Calculated properties

1. (NH₂ + H)/Si(100)-(2×1) (one pair per dimer, all NH₂ on one side of the row), Cl atom (bonded to 3 F, and to N of the surface) of intact adsorbed ClF3, 0.85 nm⁻² coverage: HSE06 ΔSCF on r²SCAN+rVV10 geometries (remark: not checked against measurements; at best metastable, as a reacted form is lower; less sure, as electrons probably drifted into a level that the hole pulls down) chlorine 2p3/2 core-electron binding energy shift (ΔCEBE) from Cl bonded to 3 F in gaseous ClF₃ -5.71 eV
2. single cobalt adatom at a close-packed step of Pd(100): transition-state theory on PBEsol (remark: the same calculation in r2SCAN+rVV10 missed its lab check on barriers) Γ_hop per path on the terrace at 25 °C 3.1e-06 s⁻¹, Γ_hop per path on the terrace at 100 °C 0.014 s⁻¹, Γ_hop per path on the terrace at 250 °C 190 s⁻¹, Γ_hop per path on the terrace at 400 °C 39000 s⁻¹
3. α-aluminium oxide (R3̄c), substitutional platinum impurity at the aluminum site (Pt(Al)), charge 0, spin 1/2, about C1 symmetry, nucleus: O with 4 Al at 1.82 to 2.01 Å, 4.26 Å from the atom with the most spin: r²SCAN on HSE06 geometries spin density integrated over the atom's Voronoi cell 0.008 electrons
4. Sn_Mg-doped MgZnO₂ (Pmc2_1, 3.12% of Mg sites, 6.6×10^20 cm^-3), ordered alloy, periodic dopants in charge state q = 0, undoped lattice parameters from r2SCAN, w/o SOC: DFT-r2SCAN (remark: not checked against measurements; the conduction band edge is ill-defined) ΔEC on doping, lowest sublevel of the split edge -1.219 eV, spectral weight carried by the lowest level arising from the conduction-band-edge splitting 23 %, energy shift on doping of the second-lowest component of the split conduction band minimum 0.285 eV, unfolding weight of the second CBM sublevel in order of increasing energy 75 %
5. rutile germanium oxide, antimony-fluorine pair (Sb(Ge)–F(O)), charge 0, atom: F with 2 Ge at 1.88 to 1.95 Å, 1 Sb at 2.35 Å and 3 O at 2.37 to 2.43 Å, part of the defect: r²SCAN ΔSCF (remark: such values missed their lab check, which had only other elements) F 1s core-level binding energy shift relative to substitutional F on the O site in charge state +1 -1.22 eV, initial-state F 1s binding-energy shift with respect to the F_O defect with charge +1 -1.19 eV, final-state contribution to the F 1s core-level shift relative to F on the O site in charge state +1 -0.03 eV
6. reaction [CH3][N]1[SiH]2[N]([CH3])[C]12[CH3]* → [CH3][N]1[Si]2[N]([CH3])[C]12[CH3]* + H* on Ni/Si-terminated NiSi(010) (axes b < a < c): harmonic transition-state theory on r²SCAN+rVV10//rev-vdW-DF2 (remark: the same calculation in rev-vdW-DF2 missed its lab check on barriers; it probably has a faster way to split) log10 of the backward rate constant in site⁻¹ s⁻¹ at 300 °C and unit coverages 7.8, log10 of the reaction probability per incident gas molecule at 300 °C 0.0
7. anatase TiO₂:Ga,V (1 Ga and 1 V at Ti sites, 16-formula-unit cell), lowest-energy arrangement identified, zero stress, space group P1, ideal anatase setting with a ≤ b, monodomain, clamped (constant-strain) response at 0 K: r²SCAN+rVV10 with PBEsol's Born charges and ε∞ (remark: this method missed its lab check; the cell is polar, so this may be a frozen ferroelectric's response) smallest eigenvalue of the static dielectric tensor 28.8, second-largest principal static dielectric constant 47.7, static dielectric constant κ along the highest-permittivity principal axis 55.8
8. α-In₂Se₃-type Ga₂SSe₂ monolayer ordered S-Ga-Se-Ga-Se upward, relaxed from polar initial positions, fourfold metal on the lower side, sixfold on the upper: DFT (LDA) (remark: not checked against measurements) calculated energy band gap 0.66 eV
9. hydroxylated (1̄11) surface of monoclinic HfO₂ with 2.3 terminal and 2.3 bridging OH groups per nm², Hf atom (in C9H23HfN3; bonded to 3 N, and to 2 O of the surface) of the adsorbed product of the step O-Hf(NEtMe)3* + O → O-Hf(NEtMe)2(NMeCHMe)* + OH (earlier: Hf(NEtMe)4 binds at O-H and loses NEtMe as HNEtMe), 0.76 nm⁻² coverage: PBEsol ΔSCF on r²SCAN+rVV10 geometries (remark: not checked against measurements; the product may have lower forms; less sure for a transition metal in a compound) Hf 4f7/2 core-level shift (CLS) referenced to Hf coordinated by 4 N in the free Hf(NEtMe)4 molecule 0.18 eV
10. β-Ga2O3 (C2/m), Li on Ga's site next to Si on Ga's site, charge 0, at a 4-fold site of Ga, C1 symmetry, local vibrational mode: the 3rd highest of 3, mainly a stretch of O-Si: DFT-r2SCAN (remark: may lie within the host's longitudinal optical band) fraction of the mode's kinetic energy on one O atom 1.67 Å from the defect Si atom 0.62, fraction of the mode's kinetic energy localized on the defect's Si atom 0.25, fraction of the mode's kinetic energy on one O atom 1.60 Å from the defect Si atom 0.03
11. SiO₂ on Si(001), model 2, Si dangling bond (backed by three Si, a centre of the Pb family) near the interface, 1.1 Å into the Si from interface 1, total charge 0, reaction: Si-H → bare Si + H in a nearby bond: DFT-r2SCAN (remark: one path at one site in one model; the same calculation in HSE06 missed its lab check) forward activation energy 2.55 eV, reverse energy barrier 0.67 eV, reaction energy, ΔE 1.89 eV
12. Rh (Fm-3m), randomly placed Ta atoms on Rh sites, 5.8 per 100 lattice sites: LDA on PBEsol geometries g(EF), electronic density of states per atom at the Fermi level 1.2 states/(eV atom)
13. surface reaction AlH(CH₃)₂(ads) → Al(CH₃)₂(ads) + H(ads) on Al/Ir-terminated IrAl(110) with 15.6 Ir adatoms per nm², surface cell area 1.02 nm²: harmonic transition-state theory on rev-vdW-DF2 (remark: this method missed its lab check on clean surfaces' barriers) log10 of the reaction probability per incident gas molecule at 300 °C 0.0
14. non-crystalline In–Ga–Zn oxide with [In]:[Ga]:[Zn] = 1:1:4, O atom (bonded to 2 In and 2 Zn; 3.36 Å from the defect) at an O vacancy (charge 0; the missing O was bonded to 2 In and 2 Zn; nearest metals In at 1.5 Å, Zn at 1.8 Å, Zn at 2.2 Å, Ga at 3.0 Å and In at 3.1 Å): HSE06 on r²SCAN geometries (remark: such values missed their lab check; a learned potential made the glass) C_Q(¹⁷O) 1.45 MHz
15. Si₃H₈* on Si-terminated tetragonal WSi₂(112) with O* preadsorbed at 12.9 nm⁻², surface cell area 1.24 nm²: rev-vdW-DF2 (remark: the surface itself rearranges; it may split as it lands; may include a further rebuilding of the surface) net charge of the adsorbed species by Bader analysis 0.11 e, change in work function due to adsorption -0.79 eV, upper end of the adsorbate's harmonic vibrational spectrum 2193 cm⁻¹
16. bare (101̄0) face of GaN, surface Ga atom (bonded to 4 N, and to Al of the adsorbate; 1.1 Å below the adsorbate-free surface's top heavy atom) beside reacted AlMe3 (split into CH3Al (on Ga and N) and 2 × CH3 (on Ga)), 1.01 nm⁻² coverage: HSE06 ΔSCF on r²SCAN+rVV10 geometries (remark: its lab check passed, but had no case like this; its calibration, in a metal, may not carry over; other products may be lower) Ga 2p3/2 core ionization energy (relative to the vacuum level of the surface with no adsorbate, calibrated using one experimental peak) 1121.74 eV
17. ZrO₂:(Zn,W) in the polar Pca2₁ phase, on 3.12% and 3.12% of cation sites respectively, zero stress, single Zr₃₀ZnWO₆₄ SQS, homogeneous polarization switching via Pbcm, O ions crossing the cation planes: DFT (LDA) (remark: the same calculation in r2SCAN+rVV10 missed its lab check; real films switch at far lower fields) ideal coercive field from the steepest point of the switching energy profile, forward 14.2 MV/cm, intrinsic coercive field from max. dE/dP along the path, backward switching 14.2 MV/cm
18. 4H-silicon carbide, oxygen-magnesium pair (Oᵢ–Mg(Si)), 4H polytype, charge +1, spin 1/2, on the quasi-cubic site of Si, about C1 symmetry, nucleus: C with 3 Si at 1.86 to 1.87 Å and 1 Mg at 2.10 Å, with the most spin: DFT-HSE06 smallest-magnitude principal value of the ¹³C hyperfine tensor -2.27 MHz, ¹³C hyperfine tensor eigenvalue with the second-largest absolute value -2.50 MHz, ¹³C hyperfine principal value Azz (largest in magnitude) 153 MHz, core-polarization contribution to the ¹³C isotropic hyperfine coupling constant -59.5 MHz
19. diamond-cubic Ge (Fd-3m), Ga on Ge's site next to Sb on Ge's site, at the measured lattice, charge 0: DFT-r2SCAN mean QTAIM charge q(Ge) of 3 atoms 3.0 Å from the centre of the defect -0.09 e, mean QTAIM charge q(Ge) of 3 atoms 3.3 Å from the centre of the defect -0.01 e, mean QTAIM charge q(Ge) of 5 atoms 4.2 Å from the centre of the defect 0.00 e, mean QTAIM charge q(Ge) of 3 atoms 5.0 Å from the centre of the defect 0.00 e
20. an adatom of Cl on free-standing monolayer WS2 (2H) under 2% biaxial compression: r²SCAN+rVV10 (remark: not checked against measurements) binding energy of the free neutral atom to the sheet (positive if bound) 0.81 eV
21. H elimination from adsorbed Ru(dmpd)2, Ru(dmpd)2* → Ru(CH₃C(CH)CHC(CH₂)CH₃)(dmpd)* + H*, on Ru(0001) at a CO precoverage of 7.5 nm⁻², 1.59 nm² cell, dmpd: 2,4-dimethylpentadienyl: RPBE//rev-vdW-DF2 (remark: the reactant is unbound in this method, so this means little) forward activation barrier from the adsorbed reactant 0.98 eV
22. amorphous In-Ga-Zn oxide (In:Ga:Zn = 2:3:1), O atom (bonded to 1 In and 2 Ga; to 2 In and 2 Ga without the defect; 2.95 Å from the defect) at an O vacancy (charge +2; the missing O was bonded to 1 In and 2 Ga; nearest metals Ga at 1.9 Å, In at 2.0 Å, Ga at 2.2 Å, In at 2.9 Å and Ga at 3.6 Å): LAK on r²SCAN geometries (remark: such values missed their lab check; a learned potential made the glass; includes a lasting rearrangement of the glass) C_Q(¹⁷O) 4.12 MHz
23. surface-hydroxylated hexagonal La₂O₃(0001) with a rearranged, OH-bearing structure, after adsorption of 3.3 × 10¹⁴ HCl molecules/cm², removal of one surface atom as H2O(g), 1.20 nm² surface cell: RPBE//r²SCAN+rVV10 (remark: not checked against measurements; a rebuilt layer, which a real surface needn't reach; an upper bound) lowest-energy removal cost among the sites examined, any ligands taken off the surface 1.79 eV
24. conversion of aqueous [Cu(H₂O)₆]²⁺ to [Cu(C₆H₅O₃)(H₂O)₄]⁺ with uptake of one C₆H₅O₃⁻ and loss of 2 H₂O, ligand, in any protonation state: maltolate: ωB97M-V/SMD//B3LYP-D4 with no outer waters (remark: this method missed its lab check; the method's mean absolute error on like measurements is 9.3 log units) log10 of the association constant at 25 °C 19.8, ΔrG⦵(25 °C) -113.1 kJ mol⁻¹
25. 3C-elemental silver, silver-vacancy-assisted migration of silver-site manganese, path: the lowest for long-range travel: DFT-PBEsol (remark: a rival form or path lies close; this method missed its lab check) lowest eigenvalue of the saddle-point elastic dipole tensor relative to the orientation-averaged ground state (positive for lattice expansion) -0.2 eV, second-largest eigenvalue of the migration dipole tensor P_sad − ⟨Pgs⟩, ground state averaged over its orientations, positive sign for dilation 1.1 eV, ΔP_max, largest principal elastic dipole of the transition state after subtracting the orientation-averaged ground-state dipole (positive for dilatation of the crystal) 5.9 eV
26. amorphous In-Zn mixed oxide with a molar In-to-Zn ratio of 5:1, O atom (bonded to 3 In and 1 Zn at 2.01 to 2.50 Å), non-defective cell, melt-quench realization 7: r²SCAN with semicore states (remark: such values missed their lab check; a learned potential made the glass) C_Q(¹⁷O) 2.81 MHz
27. Al2SiO5 on GaN(0001), N atom (bonded to 4 Ga at 1.89 to 2.04 Å; 1.9 Å from the defect's centre; 1.5 Å into the GaN from the interface at the Ga face (0001) of GaN) at a Ga dangling bond (backed by three N) (charge +1; 1.2 Å into the GaN from the interface at the Ga face (0001) of GaN) in a stack: r²SCAN ΔSCF on HSE06 geometries (remark: atoms' shifts narrowly missed their lab check; one small model of the interface) N 1s core-level shift (CLS) from the mean binding energy inside the GaN in the absence of the defect 1.02 eV
28. Sb on Se's site in free-standing monolayer PdSe2 (pentagonal): rev-vdW-DF2 (remark: not checked against measurements) ΔHf for q = 0 with solid Sb and solid Se as reservoirs 0.78 eV
29. a-InGaZnO₄, one N2 molecule, saddle-point configuration at one amorphous cell's bottleneck, nearest atom 0.66 Å from the bottleneck center in the gas-free matrix, minimum penetrant–matrix distance N–Zn 2.24 Å: r²SCAN+rVV10 (remark: a learned potential made the glass; bonds of the glass change; one of the path's saddles is unconfirmed, so the barrier may be too low; a lower path may be missing) maximum guest harmonic frequency in the frozen-host approximation 2390 cm⁻¹, 2nd highest harmonic frequency of the guest (host atoms fixed) 300 cm⁻¹, 3rd highest harmonic frequency from the guest-only partial Hessian 230 cm⁻¹, 4th highest harmonic frequency of the guest (host atoms fixed) 190 cm⁻¹, 5th highest harmonic frequency of the guest (host atoms fixed) 170 cm⁻¹
30. dititanium nitride (P4₂/mnm), vacancy-mediated zirconium diffusion, Ti-substitutional, in a pair with V_Ti, rich limits at Δμi = 0 or zero vacancy formation energy, whichever is reached first, without other compounds: optB86b-vdW on r²SCAN geometries (remark: the same calculation in r2SCAN missed its lab check; diffusion in real samples may be far faster) activation energy of diffusion with equilibrium vacancies, Ti-rich 6.06 eV, activation energy of diffusion with equilibrium vacancies, N-rich 3.89 eV
31. divanadium nitride (P3̄1m), solute Ca atoms, chemical-potential range limited by precipitation of the pure elements or by vacancies forming spontaneously, without other compounds as competing phases: optB86b-vdW on r²SCAN geometries (remark: the same calculation in r2SCAN missed its lab check) equilibrium activation energy Q for diffusion via V vacancies in the V-rich limit, measured from its lowest-energy site 4.98 eV, equilibrium activation energy for diffusion by the V vacancy mechanism, relative to its most stable site (N-rich limit) 3.34 eV
32. amorphous In-Ga-Zn oxide (In:Ga:Zn = 1:3:6), nearest metal to an H on metal at an O vacancy holding one H (charge -1; with two electrons trapped on metals): LAK ΔSCF on r²SCAN geometries (remark: not checked against measurements; a learned potential made the glass; most sites may ionize in a larger cell; most sites are probably less stable than at charge +1) 1σ of the Ga 2p CLS (N = 11 sites with Ga as that atom) 0.26 eV